Simulation summary

formula & system & functional & ΔE$_{mix}$ vs. isostructural 2D HfZrP$_{2}$Cl$_{2}$ and 2D HfZrP$_{2}$I$_{2}$ [meV per atom] \\
\hline
HfZrP2ICl & sheet & MACE-MPA-0+D3(BJ) (machine-learned potential) & 8.770 \\